First-principles data

hydroxylated wurtzite ZnO(0001), with 5.6 bridging OH per nm², surface O atom (bonded to H and 2 Zn; accepting an H bond from O; 0.1 Å above the adsorbate-free surface's top heavy atom) beside intact adsorbed SiH2I2, coverage 0.92 per nm² | PBEsol ΔSCF on r2SCAN+rVV10 geometries (remark: its lab check passed, but had no case like this; the slab has an unscreened polarization field; the slab's own field lowers the top's lines by roughly 0.2 eV against the substrate's; at best metastable, as a reacted form is lower; a bond of the surface opens) | O 1s binding energy (referenced to the vacuum level of the adsorbate-free surface, calibrated to one measured line): 534.81 eV | O 1s BE shift from the substrate signal: 1.29 eV
hydroxylated α-Al2O3(0001) surface with 15.3 bridging OH groups per nm², surface O atom (bonded to H and 2 Al, and to In of the adsorbate; donating an H bond to O; level with the adsorbate-free surface's top heavy atom) beside intact adsorbed In(NMe2)3, at a coverage of 0.73/nm² | PBEsol ΔSCF on r2SCAN+rVV10 geometries (remark: its lab check passed, but had no case like this) | O 1s binding energy (referenced to the vacuum level of the adsorbate-free surface, calibrated to one measured line): 536.08 eV | O 1s BE shift from the substrate signal: 1.74 eV
aminated monoclinic HfO2(001), with 3.8 bridging NH2 and 3.8 bridging OH per nm², surface O atom (bonded to N and 2 Hf; accepting an H bond from O; 0.6 Å below the adsorbate-free surface's top heavy atom) beside reacted ClF3 (split into ClF (with no bond to the surface) and 2 × F (on Hf)), coverage 0.95 per nm² | PBEsol ΔSCF on r2SCAN+rVV10 geometries (remark: its lab check passed, but had no case like this; the surface is metastable, as it has a lower form; other products may be lower) | O 1s binding energy (referenced to the vacuum level of the adsorbate-free surface, calibrated to one measured line): 537.38 eV | O 1s BE shift from the substrate signal: 2.57 eV
hydroxylated (0001) slab of hexagonal La2O3 (OH coverage: 10.0 nm⁻²), surface O atom (bonded to H and 2 La; accepting an H bond from O; 0.2 Å above the adsorbate-free surface's top heavy atom) beside intact adsorbed MeOH, at a coverage of 0.83/nm² | r2SCAN ΔSCF on r2SCAN+rVV10 geometries (remark: its lab check passed, but had no case like this; one of several forms of this termination; the surface is metastable, as it has a lower form; a bond of the surface opens; a little less sure, as it converged slowly) | O 1s binding energy (referenced to the vacuum level of the adsorbate-free surface, calibrated to one measured line): 534.89 eV
monoclinic ZrO2(-111) hydroxylated to 4.5 bridged OH groups/nm², O atom (bonded to C and Si) of intact adsorbed Si(OEt)4, at a coverage of 0.75/nm² | PBEsol ΔSCF on r2SCAN+rVV10 geometries (remark: its lab check passed, but had no case like this; a bond of the surface opens) | O 1s binding energy (referenced to the vacuum level of the adsorbate-free surface, calibrated to one measured line): 536.88 eV | O 1s BE shift from the substrate signal: 2.05 eV
α-cristobalite SiO2(101) with 4.9 single silanols per nm², surface O atom (bonded to Si, and to V of the adsorbate; 0.3 Å below the adsorbate-free surface's top heavy atom) beside the adsorbed product of the step O-H* + V(NMe2)4 → O-V(NMe2)3* + HNMe2, coverage 0.61 per nm² | r2SCAN ΔSCF on r2SCAN+rVV10 geometries (remark: its lab check passed, but had no case like this; the product may have lower forms) | O 1s binding energy (referenced to the vacuum level of the adsorbate-free surface, calibrated to one measured line): 536.38 eV | O 1s BE shift from the substrate signal: -1.59 eV | ΔBE_initial(O 1s) vs. substrate peak: -0.70 eV | final-state contribution to the O 1s core-level shift relative to the substrate peak: -0.89 eV
Pt(111) surface with a 1/4 ML (2×2) oxygen overlayer in fcc hollow sites, O atom (in OH; bonded to H, and to Pt of the surface) of reacted acetic acid (split into C2H3O (on O and Pt) and OH (on Pt)), at a coverage of 0.94/nm² | RPBE ΔSCF on r2SCAN+rVV10 geometries (remark: other products may be lower) | O 1s core-level binding energy relative to E_F (calibrated against one experimental peak): 529.42 eV
H-terminated Si(100)-(2×1) (one H per dimer atom), O atom (in C5H7CuO2; bonded to C and Cu; one of 2 alike) of the adsorbed product of the step Si-H* + Cu(acac)2 → Si-Cu(acac)* + Hacac, at a coverage of 0.85/nm² | PBEsol ΔSCF on r2SCAN+rVV10 geometries (remark: its lab check passed, but had no case like this; the product may have lower forms) | O 1s binding energy (referenced to the vacuum level of the adsorbate-free surface, calibrated to one measured line): 535.87 eV
(0001)-oriented β-Si3N4 with surface concentrations of 6.0 × 10¹⁴ NH2/cm² and 6.0 × 10¹⁴ NH/cm², O atom (in a molecule with no bond to the surface; bonded to H and C; accepting an H bond from N, donating an H bond to N) of intact adsorbed tBuCOOH, at a coverage of 0.67/nm² | PBEsol ΔSCF on r2SCAN+rVV10 geometries (remark: its lab check passed, but had no case like this) | O 1s binding energy (referenced to the vacuum level of the adsorbate-free surface, calibrated to one measured line): 536.62 eV
(010)-oriented β-Ga2O3 with a hydroxylated surface (terminal OH: 5.8 × 10¹⁴ cm⁻², bridging OH: 5.8 × 10¹⁴ cm⁻²), O atom (bonded to C, and to Ga of the surface; accepting an H bond from O) of intact adsorbed HCOOH, at a coverage of 0.73/nm² | HSE06 ΔSCF on r2SCAN+rVV10 geometries (remark: its lab check passed, but had no case like this; partly dissociated, with a bond stretched by over 18%; at best metastable, as a reacted form is lower) | O 1s binding energy (referenced to the vacuum level of the adsorbate-free surface, calibrated to one measured line): 537.80 eV | O 1s BE shift from the substrate signal: 2.04 eV
fluorinated anatase TiO2(101) slab with F densities of 5.2 nm⁻² (terminal) and 5.2 nm⁻² (bridging), O atom (bonded to H and C, and to Ti of the surface; donating an H bond to F) of intact adsorbed MeOH, at a coverage of 0.86/nm² | PBEsol ΔSCF on r2SCAN+rVV10 geometries (remark: its lab check passed, but had no case like this) | O 1s binding energy (referenced to the vacuum level of the adsorbate-free surface, calibrated to one measured line): 539.80 eV | O 1s BE shift from the substrate signal: 2.55 eV